Calculated properties

gaseous GaMe(iBu), name: isobutyl(methyl)gallium
functional: binary-encounter-Bethe (BEB) theory on G0W0 levels//ωB97X-D3(BJ)
remark: not checked against measurements
total electron ionization cross section at 8 eV: 0.201 Å²
total electron ionization cross section at 10 eV: 0.640 Å²
total electron ionization cross section at 12 eV: 1.27 Å²
total electron ionization cross section at 15 eV: 3.31 Å²
total electron ionization cross section at 20 eV: 7.66 Å²
total electron ionization cross section at 30 eV: 13.6 Å²

SiH3SiH2 adsorbed on Si-terminated Mo3Si(110) precovered with 8.9 Cl per nm², 1.35 nm² cell
functional: rev-vdW-DF2
remark: the layer rearranges into a higher form than its reference, and a lower one may exist
d_min(Si_ads-Si_surf): 2.40 Å
maximum Si-H bond length within the adsorbate: 1.50 Å
Si-Si bond length of the adsorbed species: 2.37 Å

TiN/Al0.67Sc0.33N/TiN stack in short circuit ((0001)-oriented wurtzite film, Ti-terminated (111) electrodes), 8 cation planes thick, ordered alloy with zigzag chains of the rarer cation, rock-salt TiN strained to fit the film, abrupt single-domain model, with Mo in place of the metal of the electrode's first plane at its top interface, polarized toward the top interface
functional: RPBE on r2SCAN+rVV10 geometries
remark: not checked against measurements; the electrode is strained by up to 5.6%
Ez in the film (+z along the out-of-plane polarization): 5.3 MV/cm

the reaction SiH3I* → SiH2I* + H* on Sc/Si-terminated ScSi(010) (axes c < a < b)
functional: r2SCAN+rVV10//rev-vdW-DF2
remark: not checked against measurements; a pose with a barely broken bond is lower; a bond is so stretched that an adsorbate may be little more than its pieces
ΔEr (each adsorbed species calculated separately): -0.63 eV

otherwise clean InP(110), reaction Al(CH3)2* → AlCH3* + CH3* (decomposition of an adsorbed fragment; the group's CH3 moves to a surface In atom that is bonded to its site, and its Al atom bonds to a surface P atom that is two bonds from its site) at two bonded surface atoms (In-CH3 and P-Al(CH3)2), 1.47 nm² cell
functional: HSE06-D3(BJ)//r2SCAN+rVV10
remark: not checked against measurements; the initial surface has a lower form; the surface rearranged as it relaxed
ΔrE: 0.19 eV

Al–CH3CH(CH2)CH3 bond scission in adsorbed Al(CH3CH(CH2)CH3)2(EtCp) giving Al(CH3CH(CH2)CH3)(EtCp)* + CH3CH(CH2)CH3* on CoAl(110) with mixed Al/Co termination
functional: RPBE//rev-vdW-DF2
remark: the program warned about an electronic state; an adsorbate's ring lies on the surface, and has nearly left its metal
forward activation barrier from the adsorbed reactant: 0.26 eV

initially bare rutile GeO2(110), after replacing 0.9 O per nm² by S, 1.07 nm² cell
functional: r2SCAN+rVV10
remark: sensitive to the slab's thickness
shift of the vacuum level from the unmodified surface, relative to the potential deep in the slab: 0.00 eV

polar Pca2_1 Hf0.5Zr0.5O2(001) slab between the (110) faces of two tungsten electrodes shorted together, 8 cation planes thick, ordered alloy, bcc W strained to fit the film, abrupt single-domain model, polarization counted from cubic fluorite, with Hf in place of all the outermost cations at its top interface, polarized toward the top interface
functional: TASK on r2SCAN+rVV10 geometries
remark: not checked against measurements
shift in the top-electrode electron injection barrier, referenced to the stoichiometric interface: -0.05 eV

the gas-phase ligand exchange WO2(C2H5)Cl + Zn(C2H5)2 → WO2(C2H5)2 + Zn(C2H5)Cl
functional: CCSD(T)//ωB97X-D3(BJ)
remark: not checked against measurements
enthalpy change of the reaction at 298 K: -23.4 kJ mol⁻¹

elementary step SiH3Cl(ads) → SiH3(ads) + Cl(ads) on CsCl-structured RuSi(110) terminated by both Ru and Si, at PF3 precoverage of 3.1 nm⁻², 0.97 nm² cell
functional: optB88-vdW//rev-vdW-DF2
remark: the same calculation in rev-vdW-DF2 missed its lab check on clean surfaces' barriers; it may split as it lands; the barrier may be too high, as the path starts above the reactants' lowest state
forward activation barrier from the adsorbed reactant: 0.66 eV

gas-phase reaction of PtCl2(CO) with H2S giving the oxidative-addition product PtH(SH)Cl2(CO)
functional: ωB97X-D3(BJ)
remark: a species has a lower, rearranged form
interatomic distance of the former S–H bond in the product: 2.72 Å
S–H Mayer bond order in the product (broken bond): 0.11
new Pt–S bond length in the product: 2.25 Å
Pt-S Mayer BO (bond formed, product): 1.00
new Pt–H bond length in the product: 1.51 Å
Pt-H Mayer BO (bond formed, product): 0.88

gas-phase dissociative electron attachment e⁻ + Sn(OH)(iPr-amd) → Sn(iPr-amd)⁻ + OH, iPr-amd: N,N'-diisopropylacetamidinato
functional: PBE0-D3(BJ)//ωB97X-D3(BJ)
remark: not checked against measurements
0 K thermochemical threshold energy: 3.64 eV

gas-phase dissociative electron attachment e⁻ + Ir(iPr-amd)(C2H4) → Ir(iPr-amd)⁻ (rearranged) + C2H4, iPr-amd: N,N'-diisopropylacetamidinato
functional: r2SCAN-D4//ωB97X-D3(BJ)
remark: not checked against measurements; includes a large, rough spin-orbit shift; a ground state's spin is unsure
0 K thermochemical threshold energy: 1.88 eV

molybdenum disilicide in No. 139, free-standing (101) slab, 1.19 nm thick,, 12 atomic layers, both faces Si-terminated and cut 0.99 Å above the next Mo layer, with 7.4 O atoms/nm² adsorbed in an ordered layer on the top face
functional: DFT-r2SCAN
separation of atomic planes 1 and 2 from the top after relaxation: 1.013 Å
separation of atomic planes 2 and 3 from the top after relaxation: 0.918 Å
separation of atomic planes 3 and 4 from the top after relaxation: 1.019 Å

tantalum carbide in No. 225, He at a vacancy trap on the C sublattice, He next to 3 Ta and 3 C, including the vacancy's formation, He taken from He gas, removed C referred to the pure element
functional: RPBE on rescaled r2SCAN geometries
remark: not checked against measurements
dissolution energy neglecting zero-point vibrations: 4.40 eV
impurity solution energy after r2SCAN zero-point correction: 4.48 eV

amorphous InGaZnO_x (In/Ga/Zn molar ratio 2/3/1), O atom (bonded to 2 In and 1 Ga; 3.83 Å from the defect) at an O vacancy with one H 2.1 Å away (charge -1; as H on metal; the missing O was bonded to 1 In and 2 Ga; the metals nearest to the vacant site are Ga at 1.6 Å, Ga at 1.6 Å, In at 2.3 Å, Ga at 3.5 Å and Ga at 3.8 Å)
functional: HSE06 on r2SCAN geometries
remark: such values missed their lab check; a learned potential made the glass; metals trap two of the electrons, and in HSE06 such forms are almost never as stable as charge +1
C_Q (e²qQ/h) of ¹⁷O: 5.15 MHz

aluminum nitride, W-for-Al substitution, charge 0, spin 3/2, about Cs symmetry
functional: DFT-HSE06
remark: the ground state is unsure
total spin population on the Al atoms: 0.37 electrons
total spin population on the N atoms: 0.67 electrons
total spin population on the W atoms: 1.96 electrons

beta-gallium oxide in No. 12, Al-for-Ga substitution neighboring a Mg-for-Ga substitution, charge 0, spin 1/2, on the Ga site with 6 O at a mean 2.00 Å and the Ga site with 6 O at a mean 2.00 Å, about C1 symmetry, nucleus: O with 3 Ga at 1.84 to 1.96 Å, 3.05 Å from the atom with the most spin
functional: DD-PBE0 on HSE06 geometries
¹⁷O A_iso: -3.50 MHz
¹⁷O dipolar hyperfine coupling T (A∥ = a_iso + 2T): -3.58 MHz
¹⁷O CQ: 4.73 MHz
spin density integrated over the atom's Voronoi cell: 0.018 electrons

wurtzite ZnO doped with 8.33% Ca on the cation sites, (0001) film at +2% biaxial strain, one quasi-random Zn44Ca4O48 cell, lowest unconstrained path found for polarization reversal in 48 formula units
functional: r2SCAN+rVV10
volume per cation at the transition state: 24.64 Å^3
saddle-point c/a ratio: 1.532
theoretical energy gap (at the transition state): 1.5 eV

8-formula-unit SrZrO3 perovskite supercell with 1 Mg substituted for Zr and 2 La for Sr, lowest arrangement found, stress-free, space group P1, pseudocubic axes a ≤ b ≤ c
functional: DFT (LDA)
remark: not checked against measurements; the cell is polar, so this may be a frozen ferroelectric's response; includes local shifts around the defects
formal-charge ionic polarization: 4.2 μC cm⁻²

Ge-Ge bond-breaking attack of OH⁻(aq) on the Ge(GeH3)(OH)2-GeH3 cluster model of germanium, 6 further explicit waters, etchant at 1 mol/L, associative path
functional: r2SCAN-D4/SMD//B3LYP-D4
remark: this method missed its lab check
relative free energy of the product complex (PC) at 25 °C, with the sum of the isolated reactants set to zero: -17.4 kJ mol⁻¹

monoclinic HfO2 in P21/c, La on Hf's site next to interstitial Li, charge +1, spin 1/2, about C1 symmetry, nucleus: O with 1 O at 2.13 Å and 4 Hf at 2.18 to 2.73 Å, with the most spin
functional: PBEsol on HSE06 geometries
¹⁷O A_iso: -47.9 MHz
¹⁷O dipolar hyperfine coupling T (A∥ = a_iso + 2T): -77.1 MHz
¹⁷O CQ: -6.92 MHz
spin density integrated over the atom's Voronoi cell: 0.485 electrons

amorphous SiO2 with 4.1 OH per nm², C atom (in a molecule with no bond to the surface; bonded to 3 H and C; one of 3 alike) of intact adsorbed tBuNH2, coverage 0.69 per nm²
functional: r2SCAN+rVV10
remark: one small patch, and a learned potential made the glass; the surface is metastable, as it has a lower form; at best metastable, as a reacted form is lower
internuclear distance of the carbon-hydrogen bond: 1.09 Å
r(C-C): 1.52 Å
z − z(top heavy atom of the adsorbate-free surface): 0.0 Å

Ge diffusion along the coincidence interface of Ir(111) with O-terminated α-quartz SiO2(0001), matched at 13:4 surface cells, rotated by 13.9°, SiO2 strained by -0.4% and -0.4%
functional: RPBE
remark: the same calculation in r2SCAN missed its lab check; an idealized interface; metastable, as the host can rebuild around the defect
[-101] diffusion activation energy, migration plus any defect formation: 1.60 eV
[1-21] diffusion activation energy, migration plus any defect formation: 1.60 eV
activation energy difference relative to bulk diffusion, along the easiest direction: -1.71 eV
activation enthalpy of s·δ·Dgb relative to volume diffusion, lowest-energy direction: -3.41 eV

adsorbate-free Cu(111), C atom (bonded to 3 H and N; one of 4 alike) of intact adsorbed Hf(NEtMe)4, coverage 0.67 per nm²
functional: r2SCAN on r2SCAN+rVV10 geometries
atoms-in-molecules (AIM) charge on C in the ground state: 0.29 e
atoms-in-molecules (AIM) charge on C with the core vacancy present and its charge counted: -0.80 e
change in adsorbate Bader electron population from the ground state to the core-hole state (overestimates electron transfer): 0.45
initial-state C 1s CLS range over like atoms (max − min): 0.23 eV

HfO2/SiO2 bilayer on (001) silicon, Hf atom (bonded to 6 O at 1.98 to 2.44 Å; 2.5 Å from the defect's centre; 1.3 Å into the amorphous HfO2 from the SiO2/HfO2 interface nearest the channel's upper face) at an O vacancy (charge 0; 0.1 Å into the amorphous HfO2 from the SiO2/HfO2 interface nearest the channel's upper face) in a stack
functional: r2SCAN ΔSCF on HSE06 geometries
remark: atoms' shifts narrowly missed their lab check; one small model of the interface; includes a wider rearrangement of the stack; atoms move off their sites; without the defect, a final state kept from drawing electrons into an empty level; a final state kept from drawing electrons into an empty level; the frozen core made Hf's shifts 21% too large in test molecules
Hf 4f binding energy shift with respect to the same atom without the defect: 0.28 eV

amorphous InGaZnO_x (In/Ga/Zn molar ratio 2/1/3), O atom (bonded to 1 In, 1 Ga and 2 Zn at 1.88 to 2.41 Å), defect-free, quenched sample 6
functional: LAK on r2SCAN geometries
remark: such values missed their lab check; a learned potential made the glass
C_Q (e²qQ/h) of ¹⁷O: -2.51 MHz

Zr adatom on bare GaN(10-10)
functional: transition-state theory on r2SCAN+rVV10
remark: this method missed its lab check on barriers; the adatom is metastable, as it's lower once it enters or rearranges the surface; assumes that the spin changes freely along the path
hopping rate per path in the second easiest direction at 25 °C: 6.6e-47 s⁻¹
hopping rate per path in the second easiest direction at 100 °C: 5.4e-35 s⁻¹
hopping rate per path in the second easiest direction at 250 °C: 2.1e-21 s⁻¹
hopping rate per path in the second easiest direction at 400 °C: 7e-14 s⁻¹

4H-silicon carbide in No. 186, Ru-for-Si substitution, 4H polytype, charge +1, spin 1/2, on the hexagonal site of Si, about C1 symmetry, nucleus: Si with 4 C at 1.87 to 1.90 Å, 3.11 Å from the atom with the most spin
functional: PBEsol on HSE06 geometries
remark: sensitive to the k-mesh; rough, as it's sensitive to the k-mesh; the isotropic part lacks core polarization
isotropic hyperfine interaction with the ²⁹Si nucleus: -21.1 MHz
²⁹Si anisotropic HFCC A_aniso (A∥ = A_iso + 2A_aniso): -2.98 MHz

post-abstraction complex for WOCl4 + GeH3 → WOCl3 + GeH3Cl (gas phase), doublet
functional: ωB97M-V//ωB97X-D3(BJ)
remark: not checked against measurements; strong spin-orbit coupling is left out
298 K enthalpy referenced to the isolated reactants: -187.9 kJ mol⁻¹

addition of neutral H3PO4 to [B(H2PO4)(OH)2] yielding [B(H2PO4)2(OH)(H2O)] in aqueous medium, ligand, in any protonation state: phosphate
functional: DLPNO-CCSD(T)/CBS//B3LYP-D4 plus ωB97M-V/SMD solvation with no outer waters
remark: not checked against measurements, and ωB97M-V/SMD's mean absolute error on binding constants is 9.3 log units
log10(Keq) at T = 25 °C: -2.3

ceria (CeO2) in Fm-3m, Pt on Ce's site
functional: DFT-r2SCAN
remark: the spin is unsure
number of unpaired electrons per defect of charge +6: 2
number of unpaired electrons per defect of charge +3: 1
number of unpaired electrons per defect of charge +2: 0.0
number of unpaired electrons per defect of charge 0: 0.0
number of unpaired electrons per defect of charge -2: 0.0
Pt site-projected magnetic moment inside the PAW augmentation sphere, defect charge +6: 0.57 μ_B